Calculated properties

H vacancy in CsMgH3 (R-3m) (site 18h at 0.14 0.86 0.56) was studied in r2SCAN with HSE06 band edges (remark: further charges may be stable), where its zero phonon line (hole capture at charge 0) equals 2.87 eV, its relaxation energy (hole capture at charge 0) equals 0.86 eV, its mean phonon energy (hole capture at charge 0) equals 93 meV, its lower bound on the Huang Rhys factor (hole capture at charge 0) equals 9.3, its classical barrier to nonradiative capture (hole capture at charge 0) equals 1.17 eV and its emission peak if radiative (hole capture at charge 0) equals 2.01 eV.
A Pd self-interstitial (Pdᵢ) in H₅PdRb₃ (P4/mbm, #127) was studied in r2SCAN with HSE06 band edges (remark: further charges may be stable), where its zero phonon line (electron capture at charge +1) equals 2.91 eV, its relaxation energy (electron capture at charge +1) equals 0.87 eV, its mean phonon energy (electron capture at charge +1) equals 95 meV, its classical barrier to nonradiative capture (electron capture at charge +1) equals 1.21 eV, its emission peak if radiative (electron capture at charge +1) equals 2.05 eV and its emission width at 300 K (electron capture at charge +1) equals 0.69 eV.